Relaxed structures from a DFT study of the aqueous cleavage of the Si-N bond of Si(NH2)2(OH)-NHSiH3 (a cluster model of silicon nitride) by HF2⁻; 6 further explicit waters

They can include metastable forms and fragments. Learned potentials proposed many of the starting structures.

The reactants' complex (2 F, 22 H, 3 N, 7 O and 2 Si atoms, charge -1, singlet), relaxed in B3LYP-D4 in a continuum of water:
36
pbc="F F F"
N -2.788 -0.06 -0.28
Si -1.547 -0.297 0.868
N -0.054 0.088 -0.08
O -1.447 0.652 2.186
N -1.547 -1.9 1.42
Si -1.006 -2.538 2.945
F 0.389 -0.92 -2.576
F 0.41 2.717 -0.61
O 2.665 -0.411 0.781
O 2.732 -1.649 -1.715
O 2.876 2.306 0.179
O -2.082 -1.892 -2.504
O -0.712 3.17 1.694
O 0.576 1.709 -3.134
H -2.78 0.796 -0.836
H -3.745 -0.275 -0.001
H 0.821 -0.17 0.422
H 0.015 -0.383 -1.014
H -1.891 -2.596 0.757
H 0.05 1.115 -0.281
H 0.274 -1.903 3.342
H -0.815 -3.998 2.78
H -1.986 -2.307 4.038
H 3.463 2.49 -0.569
H 2.834 0.537 0.571
H 2.77 -0.881 -0.08
H 1.831 -1.418 -2.077
H 2.752 -2.617 -1.68
H 1.96 2.504 -0.155
H 0.511 0.739 -2.965
H -2.427 -1.334 -1.774
H -1.149 -1.579 -2.599
H -0.032 3.493 2.305
H -0.255 3.081 0.812
H 0.512 2.12 -2.243
H -1.18 1.61 2.072

The products' complex (2 F, 22 H, 3 N, 7 O and 2 Si atoms, charge -1, singlet), relaxed in B3LYP-D4 in a continuum of water:
36
pbc="F F F"
N -1.282 -1.361 -1.267
Si 0.059 -0.421 -1.783
N -1.087 1.175 -1.815
O 1.078 0.279 -0.663
N -0.757 -0.577 1.934
Si -1.957 -1.828 1.946
F 1.066 -1.839 -1.81
F 0.872 2.642 0.427
O 2.081 1.498 2.539
O 2.753 -0.904 1.106
O 1.449 -3.38 0.434
O 0.395 -0.083 -3.394
O 0.649 3.654 -1.969
O -1.628 2.014 1.105
H -1.242 -2.375 -1.254
H -2.236 -1.017 -1.232
H -0.562 2.022 -2.084
H -1.503 1.382 -0.894
H 0.94 1.193 -0.302
H -0.125 -0.54 1.133
H -2.381 -1.983 3.361
H -3.143 -1.452 1.14
H -1.475 -3.151 1.459
H -1.856 1.078 -2.483
H 2.316 0.616 2.185
H 1.64 1.949 1.779
H 2.389 -1.81 1.152
H 2.196 -0.489 0.4
H 0.576 -3.525 0.83
H 1.266 -2.882 -0.39
H -0.213 -0.469 2.79
H 1.001 -0.717 -3.805
H 0.765 3.368 -1.023
H 0.121 4.464 -1.926
H -0.724 2.355 0.902
H -1.441 1.116 1.474

An intermediate (2 F, 22 H, 3 N, 7 O and 2 Si atoms, charge -1, singlet), relaxed in B3LYP-D4 in a continuum of water:
36
pbc="F F F"
N 0.975 1.159 1.392
Si -0.479 1.697 0.583
N 0.581 1.984 -1.071
O -1.341 0.553 -0.295
N -1.018 3.347 0.535
Si -2.075 4.109 1.666
F -1.4 1.416 2.016
F 1.681 -2.746 -0.632
O 3.663 -4.437 -0.678
O -0.839 -3.212 -1.343
O 0.771 -1.668 1.596
O -1.028 -0.765 -2.701
O 1.734 -0.562 -2.137
O -1.838 -1.872 0.969
H 0.995 1.297 2.401
H 1.887 1.395 1.006
H -0.017 2.233 -1.864
H 1.087 1.126 -1.351
H -0.687 3.951 -0.214
H 1.276 2.731 -0.982
H -2.24 5.52 1.222
H -3.429 3.497 1.724
H -1.545 4.137 3.055
H 0.892 -0.688 1.485
H 4.14 -4.314 0.156
H 2.911 -3.786 -0.639
H -1.322 -2.889 -0.554
H 0.115 -3.101 -1.095
H 1.16 -2.072 0.778
H -0.903 -1.843 1.317
H -1.027 -1.681 -2.337
H -1.173 -0.211 -1.898
H 1.787 -1.36 -1.553
H 0.825 -0.622 -2.507
H -2.395 -2.144 1.713
H -1.725 -0.177 0.236

An intermediate (2 F, 22 H, 3 N, 7 O and 2 Si atoms, charge -1, singlet), relaxed in B3LYP-D4 in a continuum of water:
36
pbc="F F F"
N -1.211 2.498 1.642
Si -0.773 1.038 0.86
N -0.192 2.237 -0.719
O -1.581 0.095 -0.158
N 1.03 0.561 1.007
Si 2.059 1.585 2.075
F -1.064 0.152 2.298
F 2.432 -2.628 -0.635
O 2.175 -0.181 -1.513
O 0.132 -3.299 -1.727
O 1.087 -2.237 1.568
O -0.43 -0.632 -2.486
O -3.454 1.229 -1.655
O -1.474 -2.449 0.403
H -1.636 2.484 2.565
H -1.29 3.406 1.195
H -1.032 2.65 -1.135
H 0.256 1.706 -1.469
H 1.482 0.457 0.067
H 0.435 3.016 -0.492
H 3.405 0.973 2.09
H 2.104 2.938 1.488
H 1.462 1.584 3.423
H 1.043 -0.426 1.367
H 2.344 -1.108 -1.184
H 1.31 -0.263 -1.975
H -0.491 -3.15 -0.982
H 1.024 -3.093 -1.339
H 1.639 -2.422 0.758
H 0.166 -2.404 1.272
H -0.874 -0.352 -1.638
H -0.273 -1.595 -2.361
H -2.746 0.795 -1.092
H -3.182 1.05 -2.567
H -2.288 -2.759 0.825
H -1.596 -1.458 0.223

An intermediate (2 F, 22 H, 3 N, 7 O and 2 Si atoms, charge -1, singlet), relaxed in B3LYP-D4 in a continuum of water:
36
pbc="F F F"
N 1.459 0.746 0.546
Si -0.299 1.199 0.105
N -0.746 0.688 2.038
O -1.133 -0.052 -0.451
N -0.858 2.791 0.478
Si -0.759 4.172 -0.561
F 0.305 1.781 -1.4
F 2.968 -2.692 -0.323
O -3.734 -0.08 0.097
O 0.674 -3.637 -1.199
O 1.657 -1.862 1.779
O 0.041 -1.23 -2.57
O 2.672 -0.527 -1.764
O -0.905 -2.372 0.736
H 1.965 1.516 0.998
H 1.985 0.491 -0.316
H -1.749 0.812 2.202
H -0.26 1.231 2.759
H -1.32 2.963 1.368
H -0.553 -0.3 2.226
H -1.41 5.294 0.168
H 0.635 4.584 -0.867
H -1.474 4.001 -1.852
H 1.54 -0.091 1.161
H -2.76 -0.045 -0.132
H -4.135 0.636 -0.415
H 0.059 -3.338 -0.495
H 1.567 -3.331 -0.883
H 2.2 -2.197 1.012
H 0.74 -2.122 1.547
H -0.426 -0.761 -1.821
H 0.218 -2.127 -2.209
H 2.846 -1.351 -1.231
H 1.789 -0.697 -2.163
H -1.748 -2.617 1.144
H -1.052 -1.477 0.287
